Calculations on the Zn$_{\mathrm{Si}}$–Fe$_{\mathrm{i}}$ pair in diamond cubic silicon (space group Fd$\bar{3}$m, cubic) (charge -1, spin 3/2, about C3v symmetry, nucleus: Si with 4 Si at 2.34 to 2.36 Å, 4.8 Å from the atom with the most spin, mean of 3 alike) with r²SCAN on HSE06 geometries yield a net spin within the atom's Voronoi cell of 0.011 electrons.